Pb3Ta on a-Al2O3; r²SCAN (remark: a learned potential made the glass; this method failed a lab check: effective work function on HfO₂); metal gate effective work function 4.193 eV
InAlP (In content 6.25%)–Al0.3125Ga0.6875P0.625Sb0.375 heterointerface (substrate: GaAs(001)); HSE06+SOC; conduction band offset (Al0.3125Ga0.6875P0.625Sb0.375 relative to In0.0625Al0.9375P) 0.541 eV; valence band offset (In0.0625Al0.9375P relative to Al0.3125Ga0.6875P0.625Sb0.375) -1.045 eV; theoretical band gap of In0.0625Al0.9375P 1.919 eV; theoretical band gap of Al0.3125Ga0.6875P0.625Sb0.375 1.415 eV
NbSb2(20-1) [C2/m]/MoSe2(0001) [P63/mmc]; r2SCAN+rVV10; shortest nearest-neighbour distance across the interface 3.43 angstrom; interfacial dipole energy 0.02 eV
CuBr(110) [F-43m]/Ga2O3(100) [C2/m]; r2SCAN+rVV10; work of separation W_sep 0.22 J/m²; shortest nearest-neighbour distance across the interface 1.98 angstrom; interfacial dipole energy 0.34 eV
AgAlTe2(110) [I-42d] covered by CdSe(110) [F-43m]; r2SCAN+rVV10 with dielectric-dependent hybrid r2SCAN band edges (remark: not checked against measurements); valence band offset (CdSe relative to AgAlTe2) -0.79 eV; conduction band offset (CdSe relative to AgAlTe2) -1.32 eV
monolayer PtS2 on Pd(100); r2SCAN+rVV10 with HSE06 band edges (remark: this method failed a lab check: a barrier's change between two contacts, against spectra); n-type SBH 1.222 eV; p-type SBH 1.428 eV
epitaxial HfO2/Si(001), with 2 added O atoms; r2SCAN+rVV10 (remark: an idealized interface; not checked against measurements); relaxed-ion inverse interface capacitance 7.3 m²/F; added EOT (electronic + ionic response) 2.5 angstrom
SrPd2(100) [Fd-3m]/SrTiO3(100) [Pm-3m]; r2SCAN+rVV10 (remark: this method failed a lab check: work of separation); work of separation W_sep 1.67 J/m²
In(101) [I4/mmm]/Co2MnSi(111) [Fm-3m]; r2SCAN+rVV10; work of separation W_sep 2.83 J/m²; shortest nearest-neighbour distance across the interface 2.52 angstrom; CPD -0.01 eV
β-Ga2O3(100)/NbAu2 interface; r²SCAN; interfacial energy γ 0.48 J/m²
Si(001)/α-FeSi2 interface, with segregated Ba; r2SCAN with HSE06 band edges (remark: this method failed its lab check); n-type SBH 0.47 eV; p-type SBH 0.65 eV
Nb3Al on a-HfO2; r2SCAN with HSE06 band edges (remark: a learned potential made the glass; doubtful); p-type SBH 4.171 eV